DFT results

formula; case; theory; remark; ¹⁷O quadrupole coupling constant (C_Q) [MHz]; η (EFG)
amorphous InGaZnO4 of low density (5.53 g/cm³); "O atom (bonded to 1 In, 1 Ga and 2 Zn; 2.59 Å from the defect) at an O vacancy holding one H (charge -1; as H on metal; the missing O was bonded to 2 In, 1 Ga and 1 Zn; nearest metals Zn at 1.9 Å, Ga at 2.0 Å, In at 2.6 Å, In at 2.8 Å and Ga at 3.2 Å)"; r2SCAN; "such values missed their lab check; a learned potential made the glass; metals trap two of the electrons, and in HSE06 such forms are almost never as stable as charge +1; the sign means little, as η is near 1"; 3.23; 0.95
amorphous mixed oxide of indium, gallium and zinc in the atomic proportions 1:1:2; "O atom (bonded to 2 Ga and 1 Zn; 3.46 Å from the defect) at an O vacancy (charge +2; the missing O was bonded to 2 Ga and 1 Zn; nearest metals Zn at 1.9 Å, Ga at 2.2 Å, Zn at 2.5 Å, Zn at 2.6 Å and Ga at 2.9 Å)"; r2SCAN; "such values missed their lab check; a learned potential made the glass; includes a lasting rearrangement of the glass"; 5.47; 0.78